oxygen adatom layer on the Ti5Si3(0001) surface exposing both silicon and titanium (1.44 nm² cell) was studied in rev-vdW-DF2, where its surface work function at 2.1 adsorbates/nm² equals 4.42 eV, its surface work function at 6.3 adsorbates/nm² equals 4.77 eV and its average QTAIM (Bader) charge per adsorbate at 6.3 nm⁻² equals -1.37 e. Within r2SCAN with a full core hole, an O atom (neighbours Ga at 1.90 Å (which has 4 O), Zn at 1.97 Å (4 O), In at 2.24 Å (5 O), In at 2.28 Å (6 O)) in InGaZnO4 (amorphous, quench rate = 270 K/ps) (defect-free, quenched sample 8, 1 eV broadening, energy scale calibrated to ZnO's measured peak) (remark: such values missed their lab check; a learned potential made the glass) is found to have an O K-edge onset energy (σ = 0.25 Mb) of 532.53 eV, a centroid energy of the O K-edge absorption spectrum between 528 and 548 eV of 538.17 eV, an O K-edge XAS peak position (1st of 2 peaks) of 534.8 eV and an O K-edge NEXAFS peak energy (2nd peak out of 2) of 537.9 eV. the adsorbed F atom on suspended monolayer GeSe with the puckered, black-phosphorus-like structure was studied in r2SCAN+rVV10, where its ground-state charge for electron chemical potential at midgap equals -1 e. a bilayer of HfSSe (S-Hf-Se from the bottom) on HfS2 sliding from AbC AcB to AbC BaC stacking (sites lettered from the bottom, anions in capitals, strained to a common lattice) was studied in DFT (LDA) (remark: not checked against measurements), where its maximum lateral shear stress between the layers, starting from AbC BaC stacking equals 243 MPa. Within B2GP-PLYP-D3(BJ)//ωB97X-D3(BJ), the gas-phase dissociative electron attachment e⁻ + MnCp(CO)(NH3) → Mn(CO)(NH3)⁻ + Cp (remark: not checked against measurements; a ground state's spin is unsure; spin-contaminated) is found to have a thermochemical threshold Eth(0 K) of 3.01 eV. An interstitial nitrogen atom (N_i) in ZnO (charge +1, 2 unpaired electrons, no free-carrier scattering, 1e20 defects/cm³, 300 K, relaxation-time approximation) was studied in HSE06 (partly with r2SCAN force constants) + T-matrix and Boltzmann transport (remark: the same calculation in r2SCAN missed its lab check on dopants that give free carriers; the defect's scattering is probably a little low; leaves out scattering by the defect's spin or reorientation; from a small supercell, whose images affect the defect strongly), where its frequency at which the cumulative κL reaches 50% of its total equals 1.8 THz and its phonon mean free path at 50% cumulative thermal conductivity equals 200 nm. Within transition-state theory on rev-vdW-DF2 on r2SCAN+rVV10 geometries, one NH3 molecule in Si-rich a-SiN:H with 13 at.% H (Si52N56H16 model) (remark: not checked against measurements; the glass is a bond-switching model; may hold only below about 10^5 Pa; for the intact gas, which may also react with the glass; uncertain by an order of magnitude or more; a real film may be far more permeable; in some cells the gas only turns or shifts at the saddle, or a lower path may be missing, or the gas reacts beyond the saddle, or one of the path's saddles is unconfirmed, so the barrier may be too low) is found to have a dilute-gas permeability at 25 °C (log10 of the value in mol/(m s Pa), median of 5 cells) of -74.8. Within G0W0@ωB97X-D3(BJ)//ωB97X-D3(BJ), gaseous InH2(AsH3) (name: (arsine)dihydridoindium) (remark: not checked against measurements) is found to have an ionisation energy of occupied level 7, counted from the highest, degenerate levels grouped of 14.1 eV, an ionisation energy of occupied level 8, counted from the highest, degenerate levels grouped of 14.1 eV, an ionisation energy of occupied level 9, counted from the highest, degenerate levels grouped of 21.7 eV and an ionisation energy of occupied level 10, counted from the highest, degenerate levels grouped of 23.7 eV. Vacancy-mediated migration of iron in HfC in Fm-3m, No. 225 (on C's site, paired with a vacancy of C) was studied in RPBE on r2SCAN geometries (remark: not checked against measurements; activation energies built on it missed their lab check), where its 3D migration barrier equals 2.34 eV and its energy of the highest solute–vacancy exchange transition state above the lowest-energy solute–vacancy pair equals 0.40 eV. The reaction Al-N + H2S → Al-SH + H-N of one molecule with one Al-N bond in AlN glass (at one 1.97 Å bond picked as typical, with the attacked Al bonded to 4 N, and the leaving N to 4 Al at angles of 89°, 107° and 112° to the bond) was studied in PBE0-D3(BJ) on r2SCAN+rVV10 geometries (remark: a learned potential made the glass; the molecule falls apart with no barrier), where its computed band gap Eg of the simulation cell (Γ point, product) equals 3.36 eV. Within CCSD(T)//ωB97X-D3(BJ), the reaction of SiBr4 with CH3SH to form SiBr3SCH3 and HBr in the gas phase (remark: the same calculation in ωB97M-V missed its lab check on activation energies; part of the path wasn't followed, so the barrier may be higher; its basis overbinds saddles with such heavy atoms, so the barrier is probably too low) is found to have an enthalpic barrier at 298 K from infinitely separated reactants along the singlet reaction path of 116.8 kJ/mol. Within r2SCAN ΔSCF on r2SCAN+rVV10 geometries, a C atom (in C9H24N3Zr; bonded to 2 H, N and C; one of 3 alike) of the adsorbed product of the step O-H* + Zr(NEtMe)4 → O-Zr(NEtMe)3* + HNEtMe on hydroxylated (001) face of monoclinic-phase ZrO2 bearing 7.5 bridging OH groups per square nanometer (coverage 0.93 per nm²) (remark: its lab check passed, but had no case like this; the product may have lower forms) is found to have a C 1s core-level binding energy (CLBE, from the surface's pre-adsorption vacuum level, aligned to one measured peak) of 290.44 eV.